First-principles data

1. TlH5P2O8 (space group #15): HSE06 computed bandgap energy 6.7 eV
2. strontium magnesium iridium arsenide (Sr2MgIr3As4) (space group #115): r2SCAN real relative permittivity (n² − k²) at 633 nm -2.7, imaginary part of the dielectric constant at a wavelength of 633 nm 8.0
3. intermetallic Tm2Pd2In (space group #127): r2SCAN elastic tensor component C11 146 GPa, elastic tensor component C12 78.9 GPa, elastic tensor component C13 77.7 GPa, elastic tensor component C33 131 GPa, elastic tensor component C44 46.3 GPa, elastic tensor component C66 42.5 GPa
4. intermetallic MoPd3 (space group #166): r2SCAN bulk modulus B 207 GPa
5. C13H8Cl2O (space group #15): r2SCAN+rVV10 m_h* (3° from c) 8.7 m₀, effective mass of holes in the b direction 15 m₀, effective mass of holes at 3° to the bc-plane normal 38 m₀
6. potassium lutetium selenide (KLu5Se8) (space group #12): r2SCAN+SOC SOC-induced split-off energy of the valence band 0.40 eV, SOC-induced valence-band spin splitting 0.00 meV, valence-band linear Rashba/Dresselhaus spin-splitting coefficient 0.00 eV Å, CB spin splitting 0.00 meV, spin-splitting parameter α of the conduction band 0.00 eV Å
7. intermetallic CaLaCuAu (space group #216): r2SCAN real relative permittivity (n² − k²) at 633 nm -2.0, imaginary part of the dielectric constant at a wavelength of 633 nm 12
8. Li2MgGeS4 (space group #31): r2SCAN Ge 4s orbital occupancy per atom 1.2, barycentre of the filled part of the Ge 4s band referenced to the valence band edge E_v -9.48 eV, Ge 4p orbital occupancy per atom 2.2, S 3p orbital occupancy per atom 5.0, barycentre of the filled part of the S 3p band referenced to the valence band edge E_v -1.60 eV
9. intermetallic Sr4HgSn2 (space group #166): r2SCAN+SOC SOC-induced valence-band spin splitting 0.00 meV, valence-band linear Rashba/Dresselhaus spin-splitting coefficient 0.00 eV Å, CB spin splitting 0.00 meV, spin-splitting parameter α of the conduction band 0.00 eV Å
10. TiV2MoO6 (space group R3): r2SCAN+U bulk modulus B 203 GPa
11. SrScZrPt2 (space group I-4m2): r2SCAN EFG V_zz (Sr) 5.02 ×10²¹ V/m², asymmetry parameter η of the Sr EFG tensor 0.00, magnitude of the Sr quadrupole coupling constant 37.0 MHz, max. NQR freq. (Sr) 6.17 MHz, EFG V_zz (Sc) 3.81 ×10²¹ V/m², asymmetry parameter η of the Sc EFG tensor 0.00
12. intermetallic HfPdCuAl (space group #216): r2SCAN elastic tensor component C11 189 GPa, elastic tensor component C12 145 GPa, elastic tensor component C44 64.8 GPa